Simulation summary

Compound, Symmetry, Case, Method, Remark, Result
YInAlN3, No. 4, "V(Al)⁰, 36-atom host supercell", PBEsol, -, calculated electronic gap between occupied and empty levels 0.204 eV
Mg2CuAl, -, "slab cut parallel to the (0001) plane, roughly 13 angstroms thick, using the ordered phase's crystallographic axes, outermost magnesium atoms replaced by calcium", r²SCAN, -, E_vac − E_F 2.78 eV
CoNi2Cu5, Pm, "neutral Ni vacancy (next to 1 Co, 7 Cu and 4 Ni), 32-atom cell", r²SCAN+rVV10, -, mean density of states in a window of roughly ±0.4 eV centred on E_F 0.621 states/eV per atom; spin polarisation of the electronic states near the Fermi level -47.38 %; total magnetic moment per cell 11.12 μ_B; largest atomic spin magnetic moment 2.056 μ_B
benitoite-type BaSi4O9, -, "Be(Si) (4-fold site), substituted fraction x = 1/8", r²SCAN+rVV10, -, total magnetic moment per cell 2 μ_B; largest atomic spin magnetic moment 0.656 μ_B
Sc4Co3Ge, No. 123, -, rMS-RPBEl, -, mean density of states in a window of roughly ±0.4 eV centred on E_F 0.352 states/eV per atom; spin polarisation of the electronic states near the Fermi level 30.08 %; largest atomic spin magnetic moment 1.096 μ_B
Ti3Ir2Ge3(10-10) slab, No. 189, t_film = 18.3 Å, r²SCAN, -, average nearest-neighbor distance ⟨d_NN⟩ 2.577 Å; vertical distance between the film's topmost and bottommost nuclei 16.25 Å; minimum interatomic distance 2.506 Å
Sc2Ga2AlN5, C2/m, "neutral Sc-on-Ga antisite, 30-atom cell", HISS+SOC, -, calculated largest gap near E_F 3.215 eV; calculated electronic gap between occupied and empty levels 3.215 eV
RbKAuAs(1 1 0) slab, No. 40, t_film = 9.7 Å, r²SCAN, -, electron affinity 1.26 eV
ordered TaSe0.25S1.75, No. 160, -, r²SCAN, doubtful: it includes the strain energy of another functional's geometry, formation energy -1.14 eV atom⁻¹
Pt2SSe2Te, Pm, "Sb substituting for Te (site 2 of 2), 1 in 4", rVV10, -, mean density of states in a window of roughly ±0.4 eV centred on E_F 0.283 states/eV per atom
ordered CoGe0.625Si0.375, No. 146, "Co(Ge)⁰ (site 3 of 3), 32-atom supercell, referenced to the pure elements", PET-OMat-S (machine-learned potential), -, E_f 1.00 eV
InSbS, No. 8, "two-dimensional crystal, 1 layer thick", rev-vdW-DF2, -, formation energy -0.18 eV atom⁻¹
ordered In0.875Al0.125, No. 225, -, r²SCAN+SOC, doubtful, mean density of states in a window of roughly ±0.4 eV centred on E_F 0.543 states/eV per atom
Al3B2P4As(0 1 0) slab, No. 8, t_film = 7.1 Å, r²SCAN, doubtful: the cell isn't fully relaxed, electron affinity 4.40 eV
SrCaPtAl(11-20) slab, No. 160, t_film = 8.6 Å, r²SCAN, -, average nearest-neighbor distance ⟨d_NN⟩ 2.724 Å; vertical distance between the film's topmost and bottommost nuclei 6.874 Å; minimum interatomic distance 2.402 Å
MgFe6P4, No. 187, -, SG4, "doubtful: the average over energy may be far from the value at the Fermi level itself, and can even change the other way", mean density of states in a window of roughly ±0.4 eV centred on E_F 1.019 states/eV per atom